{"compound": "amorphous In-Ga oxide (In:Ga = 3:1)", "system": "O atom (bonded to 3 In and 1 Ga; 2.73 Å from the defect) at an O vacancy holding one H (charge -1; as H on metal; the missing O was bonded to 2 In and 2 Ga; nearest metals Ga at 2.0 Å, In at 2.2 Å, In at 2.4 Å, Ga at 2.5 Å and Ga at 3.3 Å)", "method": "LAK on r2SCAN geometries", "remark": "such values missed their lab check; a learned potential made the glass; it may ionize in a larger cell; metals trap two of the electrons, and in HSE06 such forms are almost never as stable as charge +1; includes a lasting rearrangement of the glass", "¹⁷O quadrupolar coupling constant C_Q [MHz]": -2.44}
{"compound": "a-InGaZnO4 cooled at a rate of 270 × 10¹² K/s", "system": "O atom (bonded to 1 In and 2 Ga; 2.92 Å from the defect) at an O vacancy holding two H (charge 0; as two H on metals; the missing O was bonded to 2 In and 2 Zn; nearest metals Zn at 1.8 Å, Zn at 2.0 Å, In at 2.2 Å, Ga at 3.4 Å and Ga at 3.5 Å)", "method": "HSE06 on r2SCAN geometries", "remark": "such values missed their lab check; a learned potential made the glass; includes a lasting rearrangement of the glass", "¹⁷O quadrupolar coupling constant C_Q [MHz]": 4.86}
{"compound": "amorphous phase of In-Ga-Zn-O with 1:2:1 cation stoichiometry", "system": "O atom (bonded to 1 In, 2 Ga and 1 Zn; 2.92 Å from the defect) at an O vacancy (charge 0; the missing O was bonded to 3 Ga; nearest metals Ga at 1.5 Å, Ga at 1.7 Å, Ga at 2.6 Å, Ga at 3.4 Å and Zn at 3.4 Å)", "method": "LAK on r2SCAN geometries", "remark": "such values missed their lab check; a learned potential made the glass", "¹⁷O quadrupolar coupling constant C_Q [MHz]": -2.10}
{"compound": "amorphous In-Zn oxide (In:Zn = 1:1)", "system": "O atom (bonded to 2 In and 2 Zn at 1.97 to 2.23 Å), defect-free, quenched sample 3", "method": "r2SCAN", "remark": "such values missed their lab check; a learned potential made the glass", "¹⁷O quadrupolar coupling constant C_Q [MHz]": -1.83, "ηQ": 0.25}
{"compound": "amorphous phase of In-Ga-Zn-O with 1:3:2 cation stoichiometry", "system": "O atom (bonded to 3 Ga; 3.68 Å from the defect) at an O vacancy holding one H (charge -1; as H on metal; the missing O was bonded to 2 Ga and 1 Zn; nearest metals Zn at 1.2 Å, Ga at 1.8 Å, Ga at 2.2 Å, Zn at 3.1 Å and Zn at 3.6 Å)", "method": "HSE06 on r2SCAN geometries", "remark": "such values missed their lab check; a learned potential made the glass; metals trap two of the electrons, and in HSE06 such forms are almost never as stable as charge +1; includes a lasting rearrangement of the glass", "¹⁷O quadrupolar coupling constant C_Q [MHz]": 5.42}
{"compound": "amorphous In-Ga-Zn oxide (In:Ga:Zn = 1:1:2)", "system": "O atom (bonded to 2 In and 2 Zn; 3.58 Å from the defect) at interstitial H (charge -1; as a hydroxyl; nearest metals Zn at 2.6 Å, Zn at 2.6 Å, Ga at 2.6 Å, Ga at 2.6 Å and In at 2.9 Å)", "method": "HSE06 on r2SCAN geometries", "remark": "such values missed their lab check; a learned potential made the glass; metals trap two of the electrons, and in HSE06 such forms are almost never as stable as charge +1; includes a lasting rearrangement of the glass", "¹⁷O quadrupolar coupling constant C_Q [MHz]": 4.21}
{"compound": "Ga2O3 in the amorphous phase", "system": "O atom (bonded to 3 Ga; 3.43 Å from the defect) at an O vacancy (charge +2; the missing O was bonded to 2 Ga; nearest metals Ga at 2.4 Å, Ga at 2.7 Å, Ga at 3.0 Å, Ga at 3.3 Å and Ga at 3.5 Å)", "method": "HSE06 on r2SCAN geometries", "remark": "such values missed their lab check; a learned potential made the glass", "¹⁷O quadrupolar coupling constant C_Q [MHz]": 6.35}
{"compound": "amorphous In-Zn-O with In:Zn = 1:5", "system": "O atom (bonded to 1 In and 3 Zn; 3.90 Å from the defect) at an O vacancy (charge +2; the missing O was bonded to 3 In; nearest metals In at 2.1 Å, In at 2.3 Å, In at 2.9 Å, Zn at 2.9 Å and Zn at 3.1 Å)", "method": "r2SCAN", "remark": "such values missed their lab check; a learned potential made the glass; includes a lasting rearrangement of the glass", "¹⁷O quadrupolar coupling constant C_Q [MHz]": 2.70, "ηQ": 0.36}
{"compound": "amorphous phase of In-Ga-Zn-O with 2:1:1 cation stoichiometry", "system": "O atom (bonded to 2 In and 1 Zn; to 2 In, 1 Ga and 1 Zn without the defect; 2.59 Å from the defect) at interstitial H (charge +1; as a hydroxyl; nearest metals Ga at 2.5 Å, In at 2.7 Å, In at 3.0 Å, In at 3.3 Å and Zn at 3.5 Å)", "method": "LAK on r2SCAN geometries", "remark": "such values missed their lab check; a learned potential made the glass", "¹⁷O quadrupolar coupling constant C_Q [MHz]": 3.71}
{"compound": "amorphous phase of In-Ga-Zn-O with 4:2:3 cation stoichiometry", "system": "O atom (of a hydroxyl; neighbours Zn at 2.10 Å (which has 4 O), In at 2.16 Å (6 O), In at 2.25 Å (6 O); H at 0.989 Å; 0.99 Å from the defect) at interstitial H (charge +1; as a hydroxyl; nearest metals Zn at 2.4 Å, Zn at 2.5 Å, Ga at 2.6 Å, In at 2.7 Å and In at 2.8 Å)", "method": "LAK on r2SCAN geometries", "remark": "such values missed their lab check; a learned potential made the glass", "¹⁷O quadrupolar coupling constant C_Q [MHz]": -4.80, "ηQ": 0.31}
{"compound": "amorphous In-Zn oxide (In:Zn = 2:1)", "system": "O atom (bonded to 4 In; 2.97 Å from the defect) at interstitial H (charge -1; as H on metal; nearest metals In at 1.8 Å, In at 2.1 Å, In at 2.7 Å, Zn at 3.1 Å and Zn at 3.4 Å)", "method": "r2SCAN", "remark": "such values missed their lab check; a learned potential made the glass; usually not the lowest form at this charge", "¹⁷O quadrupolar coupling constant C_Q [MHz]": -1.84, "ηQ": 0.79}
{"compound": "amorphous phase of In-Ga-Zn-O with 3:1:2 cation stoichiometry", "system": "O atom (bonded to 2 In, 1 Ga and 1 Zn; 2.68 Å from the defect) at interstitial H (charge +1; as a hydroxyl; nearest metals Zn at 2.5 Å, In at 2.7 Å, Ga at 2.8 Å, Ga at 3.0 Å and In at 3.1 Å)", "method": "LAK on r2SCAN geometries", "remark": "such values missed their lab check; a learned potential made the glass; the structure isn't a minimum in HSE06", "¹⁷O quadrupolar coupling constant C_Q [MHz]": 3.03}
{"compound": "amorphous phase of In-Ga-Zn-O with 10:1:1 cation stoichiometry", "system": "O atom (bonded to 4 In at 2.07 to 2.19 Å), quenched structure 1, no defects", "method": "HSE06 on r2SCAN geometries", "remark": "such values missed their lab check; a learned potential made the glass", "¹⁷O quadrupolar coupling constant C_Q [MHz]": -2.07}
{"compound": "In2O3 in the amorphous phase", "system": "O atom (bonded to 3 In; to 4 In without the defect; 3.14 Å from the defect) at an O vacancy (charge +2; the missing O was bonded to 3 In; nearest metals In at 2.1 Å, In at 2.1 Å, In at 2.3 Å, In at 3.5 Å and In at 3.6 Å)", "method": "LAK on r2SCAN geometries", "remark": "such values missed their lab check; a learned potential made the glass; includes a lasting rearrangement of the glass", "¹⁷O quadrupolar coupling constant C_Q [MHz]": 3.12}
{"compound": "amorphous Ga-Zn-O with Ga:Zn = 5:1", "system": "O atom (bonded to 3 Ga; 2.96 Å from the defect) at interstitial H (charge -1; as a hydroxyl; nearest metals Ga at 2.4 Å, Ga at 2.6 Å, Ga at 2.6 Å, Ga at 2.8 Å and Zn at 2.8 Å)", "method": "HSE06 on r2SCAN geometries", "remark": "such values missed their lab check; a learned potential made the glass; it may ionize in a larger cell; metals trap two of the electrons, and in HSE06 such forms are almost never as stable as charge +1; includes a lasting rearrangement of the glass; the sign means little, as η is near 1", "¹⁷O quadrupolar coupling constant C_Q [MHz]": -4.54}
{"compound": "amorphous phase of In-Ga-Zn-O with 1:4:1 cation stoichiometry", "system": "O atom (bonded to 2 Ga and 1 Zn; 2.72 Å from the defect) at interstitial H (charge -1; as H on metal; nearest metals Ga at 1.6 Å, Ga at 2.9 Å, Ga at 3.1 Å, In at 3.2 Å and In at 3.2 Å)", "method": "HSE06 on r2SCAN geometries", "remark": "such values missed their lab check; a learned potential made the glass; usually not the lowest form at this charge; includes a lasting rearrangement of the glass", "¹⁷O quadrupolar coupling constant C_Q [MHz]": 4.56}
{"compound": "amorphous In-Ga-O with In:Ga = 1:1", "system": "O atom (bonded to 3 In; 3.29 Å from the defect) at an O vacancy (charge 0; the missing O was bonded to 2 In and 1 Ga; nearest metals Ga at 1.7 Å, In at 1.9 Å, In at 2.0 Å, Ga at 3.7 Å and In at 3.7 Å)", "method": "LAK on r2SCAN geometries", "remark": "such values missed their lab check; a learned potential made the glass; the structure isn't a minimum in HSE06", "¹⁷O quadrupolar coupling constant C_Q [MHz]": 5.35}
{"compound": "amorphous In-Ga-Zn oxide (In:Ga:Zn = 2:2:1)", "system": "O atom (bonded to 2 In and 1 Ga; 2.34 Å from the defect) at interstitial H (charge +1; as a hydroxyl; nearest metals In at 2.6 Å, In at 2.8 Å, In at 2.9 Å, In at 3.0 Å and Ga at 3.1 Å)", "method": "LAK on r2SCAN geometries", "remark": "such values missed their lab check; a learned potential made the glass", "¹⁷O quadrupolar coupling constant C_Q [MHz]": 5.63}
{"compound": "amorphous In-Ga-O with In:Ga = 1:2", "system": "O atom (bonded to 2 In and 1 Ga; 2.60 Å from the defect) at interstitial H (charge -1; as H on metal; nearest metals In at 1.9 Å, In at 1.9 Å, Ga at 2.7 Å, Ga at 2.8 Å and Ga at 3.3 Å)", "method": "LAK on r2SCAN geometries", "remark": "such values missed their lab check; a learned potential made the glass; usually not the lowest form at this charge", "¹⁷O quadrupolar coupling constant C_Q [MHz]": 5.13}
{"compound": "amorphous phase of In-Ga-Zn-O with 1:1:4 cation stoichiometry", "system": "O atom (bonded to 1 Ga and 3 Zn; 3.77 Å from the defect) at interstitial H (charge -1; as H on metal; nearest metals Zn at 1.7 Å, Zn at 1.8 Å, Zn at 2.2 Å, Zn at 2.7 Å and Zn at 2.9 Å)", "method": "HSE06 on r2SCAN geometries", "remark": "such values missed their lab check; a learned potential made the glass; usually not the lowest form at this charge", "¹⁷O quadrupolar coupling constant C_Q [MHz]": -2.87}